Simulation summary

Ti3SiO8 (space group C2/m)
functional: PBE
directionally averaged hole effective mass (harmonic mean): 2.185 m₀

zinc-blende GaN
functional: PBEsol
directionally averaged hole effective mass (harmonic mean): 0.341 m₀
observed: GaN (phase not stated): hole mass 0.6 m_e (4 K)

Na2S (space group P63/mmc)
functional: WC
directionally averaged hole effective mass (harmonic mean): 0.548 m₀

MgCdZnO3 (space group P3m1), -2% biaxial strain in the (0001) plane
functional: PBE
directionally averaged hole effective mass (harmonic mean): 1.038 m₀

W4Se7Te (space group P3m1), +1% biaxial strain in the (0001) plane
functional: GFN1-xTB (tight binding)
directionally averaged hole effective mass (harmonic mean): 0.723 m₀
strain energy: 2.292 meV/atom
mean biaxial stress (tension positive): 1.905 GPa

NaKMnF4 (space group I4mm)
functional: PBEsol+U
directionally averaged hole effective mass (harmonic mean): 1.099 m₀
largest atomic spin magnetic moment: 4.633 Bohr magnetons

Tl2Na3Ag3Se4 (space group Cm)
functional: r2SCAN
remark: doubtful
directionally averaged hole effective mass (harmonic mean): 0.873 m₀

K2TaNbO6 (space group R3m), -2.25% biaxial strain in the (0001) plane
functional: r2SCAN
remark: doubtful
directionally averaged hole effective mass (harmonic mean): 1.427 m₀

Pb2HfZrO6 (space group R3m), at 6 GPa
functional: PBE
directionally averaged hole effective mass (harmonic mean): 0.770 m₀

Sr2TiSnO6 (space group P4/mmm)
functional: PBEsol
remark: doubtful
directionally averaged hole effective mass (harmonic mean): 1.082 m₀

GeSi3O8 (space group Pmmm), -1.5% uniaxial strain along [001], other dimensions held
functional: SCAN
directionally averaged hole effective mass (harmonic mean): 1.248 m₀

wurtzite GaP (space group P63mc), +1.5% biaxial strain in the (0001) plane
functional: LDA
directionally averaged hole effective mass (harmonic mean): 0.252 m₀
strain energy: 5.610 meV/atom
mean biaxial stress (tension positive): 2.994 GPa
observed: unstrained GaP (F-43m): hole mass 0.67 m_e (300 K)